Computed values

Calculations on N migration by the interstitial mechanism in TaSi2 (space group P6222) (at the highest saddle for diffusion within the (001) plane, N next to 1 Si and 2 Ta) with r2SCAN yield a d_min(N-Si) of 1.71 Å, a d_min(N-Ta) of 2.00 Å, a distance from N to the nearest ideal Si lattice site of 1.41 Å and a jump length of N of 1.67 Å.

With RPBE//r²SCAN+rVV10, we obtain for the reaction AlMe3 → AlMe2* + Me* (dissociative adsorption) on fully dehydroxylated α-quartz SiO2(0001) surface terminated by siloxane bridges (periodic cell with a 1.44 nm² cross section) (remark: r2SCAN+rVV10 missed its lab check on barriers; another bond may react more easily; may be largely strain) a reverse activation energy of 0.01 eV.

With binary-encounter-Bethe (BEB) theory on G0W0 levels//ωB97X-D3(BJ), we obtain for gaseous SeO2F (name: fluorodioxoselenium) (remark: this method missed its lab check) a maximum total electron-impact ionization cross section of 7.25 Å².

With r2SCAN, we obtain for a Ga atom (bonded to 5 O; 3.98 Å from the defect) at interstitial H (charge -1; as H on metal; nearest metals Ga at 1.5 Å, Ga at 2.6 Å, Ga at 2.6 Å, Ga at 2.7 Å and Ga at 3.4 Å) in a-Ga2O3 (remark: not checked against measurements; a learned potential made the glass; usually not the lowest form at this charge; without the cell's charged background, about 0.2 eV higher per unit of positive charge; with the core hole its sign may differ) a Ga 1s BE shift (initial state only) vs. mean Ga BE of the defect-free film of -0.20 eV and a Ga 1s BE shift (initial state only, same atom, defective minus pristine) of -0.10 eV.

Calculations on Cr at the Σ3 (112)[1-10] symmetric tilt grain boundary in fcc Cu (one solute atom per 0.63 nm²) with RPBE (remark: only its sign in r2SCAN was checked against measurements) yield a Rice-Wang change in cleavage work per impurity atom (negative when embrittling), impurity at its minimum-energy site on either cleaved surface of 0.26 eV.

With rev-vdW-DF2 with HSE06 band edges, we obtain for the point defect Sr_Al in YAG (Y3Al5O12) (Wyckoff site 16a, coordination number 6 with O ligands, mean distance 1.92 Å, each chemical potential equal to the energy per atom of the pure element) (remark: not converged with the cell's size; not checked against measurements) a formation energy ΔEf with the Fermi level at the center of the bandgap of 3.78 eV and a lowest-formation-energy charge state at midgap of -1 e.

Calculations on F on C's site next to a vacancy of C in 4H-SiC (space group P63mc) (on the quasi-cubic site of C and the quasi-cubic site of C, net spin 1 μB at charge +2 and 0 μB at charge +1, in a metastable form at charge +1) with HISS (remark: from an extrapolated curve; such barriers missed their lab check, and real ones can be far lower) yield a classical electron trapping barrier from configuration-coordinate potential energy curves, defect charge +2 before capture of 0.95 eV.

With r2SCAN, we obtain for a Zn atom (bonded to 4 O; 2.79 Å from the defect) at interstitial H (charge -1; as H on metal; nearest metals In at 1.9 Å, In at 2.0 Å, Zn at 2.5 Å, Zn at 2.8 Å and In at 3.0 Å) in amorphous indium-zinc oxide (2:1 In:Zn) (remark: such values missed their lab check; a learned potential made the glass; usually not the lowest form at this charge) a zinc-67 quadrupolar coupling C_Q of -21.4 MHz and an electric field gradient asymmetry parameter of 0.45.

Calculations on the reactant complex of the gas-phase abstraction Ti(CH3)2Cp2 + O → Ti(CH2)(CH3)Cp2 + OH (S = 1) with PW6B95-D3(BJ)//ωB97X-D3(BJ) (remark: not checked against measurements) yield a H − H(separated reactants) at 298 K of -11.5 kJ/mol.

With r2SCAN, we obtain for an O atom (bonded to 3 Ga; 3.59 Å from the defect) at interstitial H (charge -1; as a hydroxyl; nearest metals Ga at 2.4 Å, Zn at 2.6 Å, In at 3.0 Å, Ga at 3.1 Å and Ga at 3.5 Å) in amorphous In-Ga-Zn oxide (In:Ga:Zn = 1:2:1) (remark: not checked against measurements; a learned potential made the glass; it may ionize in a larger cell; metals trap two of the electrons, and in HSE06 such forms are almost never as stable as charge +1; without the cell's charged background, about 0.2 eV higher per unit of positive charge; with the core hole its sign may differ) an O 1s BE shift (initial state only) vs. mean O BE of the defect-free film of 0.67 eV and an O 1s BE shift (initial state only, same atom, defective minus pristine) of 0.13 eV.

Calculations on the reaction RuH(PF3)* → Ru(PF3)* + H* on Al/Ru-terminated RuAl(110) with r²SCAN+rVV10//rev-vdW-DF2 (remark: this method puts whole depositions too far uphill; a ligand is bound by another atom than usual; the slab's lower magnetic state isn't used) yield a reaction energy E_rxn, non-interacting separate adsorbates of 0.38 eV.

With optB88-vdW on rev-vdW-DF2 geometries, we obtain for an ordered monolayer of the alkyne C12H5F17 (R-C≡CH → RCC* + ½ H2, R = 1H,1H,2H,2H-perfluorodecyl) on bare Ir(111) (2.24 molecules per nm², 1 per cell) (remark: not checked against measurements; noisy by about 0.05 eV) a work function of the bare surface of 5.77 eV.

Calculations on an O atom (bonded to 2 In and 1 Zn; to 3 In and 1 Zn without the defect; 3.21 Å from the defect) at an O vacancy with one H 2.8 Å away (charge -1; as H on metal; the missing O was bonded to 2 In and 1 Zn; the metals nearest to the vacant site are In at 1.8 Å, Zn at 1.9 Å, In at 2.5 Å, Zn at 2.7 Å and In at 3.6 Å) in amorphous In-Zn oxide (In:Zn = 5:1) with r2SCAN (remark: such values missed their lab check; a learned potential made the glass; it may ionize in a larger cell; metals trap two of the electrons, and in HSE06 such forms are almost never as stable as charge +1) yield an electric quadrupole coupling constant C_Q of the O-17 nucleus of 3.37 MHz and an electric field gradient asymmetry parameter of 0.73.

Calculations on the O_i–W_Hf complex in monoclinic HfO2 (space group P21/c) (charge -1, spin 1/2, about C1 symmetry, nucleus: O with 3 Hf at 2.17 to 2.27 Å and 1 W at 2.25 Å, 2.25 Å from the atom with the most spin) with PBEsol on HSE06 geometries yield an isotropic part of the ¹⁷O hyperfine tensor of -1.51 MHz, a ¹⁷O dipolar hyperfine coupling T (A∥ = a_iso + 2T) of -2.87 MHz, an e²qQ/h for ¹⁷O of -2.05 MHz and a N↑ − N↓ in the atom's Voronoi cell of 0.026 electrons.

With harmonic transition-state theory on rev-vdW-DF2, we obtain for the reaction Ru(cymene)(tmm)* → Ru(cyclo[C(C(CH3)2)CHCHC(CH3)CHCH])(tmm)* + H* on Ru(0001) precovered with 7.5 NH per nm² (1.59 nm² cell, cymene: p-cymene, tmm: trimethylenemethane) (remark: this method missed its lab check on clean surfaces' barriers; the layer has a lower arrangement that the search missed; may be too fast, as any rise to the separated fragments isn't counted) a decadic logarithm of the forward rate coefficient in s⁻¹ at 200 °C of 3.4, a decadic logarithm of the forward rate coefficient in s⁻¹ at 300 °C of 4.9 and a decadic logarithm of the forward rate coefficient in s⁻¹ at 400 °C of 6.0.

Calculations on the oxygen monovacancy in the near-interface region of HfO2/SiO2 on (001) Si0.75Ge0.25 under Si-matched in-plane strain (1.2 Å into the amorphous SiO2 from interface 1, the upper (001) face of Si0.75Ge0.25 against SiO2, total charge 0, reaction: Si-Si + HF → Si-F + H-Si) with HSE06 (remark: one path at one site in one model; may include a change elsewhere in the stack; not checked against measurements) yield an initial-state energy relative to the isolated neutral site and gas-phase HF of -0.14 eV, an energy of the transition state with respect to the neutral site plus free HF of 0.83 eV and a ΔEFS vs. neutral site + HF(g) of -2.54 eV.